{"formula": "S_Si substitutional defect at the Si(001)-SiO₂ interface, rough-interface model", "case": "2D concentration of 1.69×10¹⁴ atoms per cm²", "xc": "DFT (r2SCAN)", "remark": "another sort of site lies lower; energies inside the oxide are probably several eV too high; a lone dopant may differ; an idealized interface; this method failed its lab check", "relative energy (Si site in bulk-like SiO₂ vs. main interface site) [eV]": 8.64}